Computed values

CuBiSe2 (R3m)
functional: TPSS
theoretical band gap: 0.0 eV